| compound | space group | functional | bulk modulus K [GPa] |
|---|---|---|---|
| B2 ScRu | Pm-3m | PET-OMat-S (machine-learned potential) | 137 |